First-principles data

OH-terminated amorphous SiO2 (4.1 OH nm⁻²), triethylaluminium adsorbed, 1.45 nm² surface unit cell / r²SCAN+rVV10 (remark: not checked against measurements; one patch of a glass that a learned potential made; the slab has a lower form) / E_ads of the molecule (negative = bound) -1.25 eV